First-principles data

Calculations on a P interstitial (P_{i}) in zinc-blende ZnS with HSE06 yield a nearest-neighbour P–S distance, charge state +3 of 2.13 Å, a nearest-neighbour P–S distance, charge state +1 of 2.15 Å, a nearest-neighbour P–S distance, charge state 0 of 2.04 Å and a nearest-neighbour P–S distance, charge state -1 of 2.08 Å.